Calculated properties

According to r²SCAN+rVV10, one Kr atom in hydrogenated amorphous silicon, with 10% H (modelled as H12Si108) (at one cell's lowest site, centred 2.83 Å from the nearest atom of the undisturbed glass, closest contact Kr to Si 3.01 Å, at rest) (remark: a learned potential made the glass) has a highest harmonic frequency of the guest (host atoms fixed) of 150 cm⁻¹, a 2nd highest harmonic frequency of the guest (host atoms fixed) of 110 cm⁻¹ and a harmonic vibrational frequency of the guest's 3rd highest mode with the glass atoms frozen of 50 cm⁻¹. According to r²SCAN+rVV10, one N2 molecule in MgSiO3 (amorphous) (energetically preferred site in one glass model, centered 2.5 Å from the nearest atom of the unperturbed network, closest approach N–Mg at 2.44 Å, guest at rest) (remark: a learned potential made the glass; bonds of the glass change) has a highest harmonic frequency of the guest (host atoms fixed) of 2480 cm⁻¹, a 2nd highest harmonic frequency of the guest (host atoms fixed) of 230 cm⁻¹, a harmonic vibrational frequency of the guest's 3rd highest mode with the glass atoms frozen of 210 cm⁻¹, a 4th largest harmonic wavenumber of the guest species with the host immobilized of 190 cm⁻¹, a 5th largest harmonic wavenumber of the guest species with the host immobilized of 140 cm⁻¹ and a 6th largest harmonic wavenumber of the guest species with the host immobilized of 110 cm⁻¹. According to r²SCAN+rVV10, one Xe atom in GeSe2 (amorphous) (energetically preferred site in one glass model, centered 3.24 Å from the nearest atom of the unperturbed network, closest approach Xe–Se at 3.78 Å, guest at rest) (remark: a learned potential made the glass) has a highest harmonic frequency of the guest (host atoms fixed) of 60 cm⁻¹, a 2nd highest harmonic frequency of the guest (host atoms fixed) of 40 cm⁻¹ and a harmonic vibrational frequency of the guest's 3rd highest mode with the glass atoms frozen of 30 cm⁻¹. According to r²SCAN+rVV10, one H2 molecule in Si4O5N2 (amorphous) (at one cell's bottleneck, in a ring of 7 Si, 4 N and 3 O atoms, centred 2.22 Å from the nearest atom of the undisturbed glass, closest contact H to O 2.25 Å, at the transition state) (remark: a learned potential made the glass) has a highest harmonic frequency of the guest (host atoms fixed) of 4400 cm⁻¹, a 2nd highest harmonic frequency of the guest (host atoms fixed) of 720 cm⁻¹, a harmonic vibrational frequency of the guest's 3rd highest mode with the glass atoms frozen of 560 cm⁻¹, a 4th largest harmonic wavenumber of the guest species with the host immobilized of 420 cm⁻¹ and a 5th largest harmonic wavenumber of the guest species with the host immobilized of 280 cm⁻¹. At the r²SCAN+rVV10 level, one He atom in amorphous Sc2O3 (at one cell's lowest site, centred 2.19 Å from the nearest atom of the undisturbed glass, closest contact He to O 2.31 Å, at rest) (remark: a learned potential made the glass) shows a highest harmonic frequency of the guest (host atoms fixed) of 480 cm⁻¹, a 2nd highest harmonic frequency of the guest (host atoms fixed) of 460 cm⁻¹ and a harmonic vibrational frequency of the guest's 3rd highest mode with the glass atoms frozen of 290 cm⁻¹.